Computed values

C$_9$H$_{15}$N$_3$O [P$\bar{1}$, No. 2] | r2SCAN+rVV10 | electron effective mass m$_n$* (density of states): 4.7 m_0 | 300 K effective density of conduction-band states N$_C$: 2.5e+20 cm⁻³ | energy distance from the lowest conduction band to the next: 0.16 eV | hole effective mass: 6.8 m_0 | m$_{dh}$*: 8.0 m_0 | effective density of states in the valence band at 300 K: 5.7e+20 cm⁻³